Computed values

AlSiTe3 (P-31m), constrained to the InSiTe3 lattice
functional: r2SCAN+SOC
calculated band gap: 1.28 eV

SrGeSb2O8 (C2/m)
functional: CAM-B3LYP
calculated band gap: 6.69 eV

AlAsSiSe (P3m1)
functional: r2SCAN+D3(BJ)
frequency of the lowest Γ-point optical mode (negative values denote imaginary frequencies): 69.83 1/cm

Au2In2SnSb (R3m)
functional: DFT-r2SCAN
bulk resistivity at room temperature: 20.4 micro-ohm cm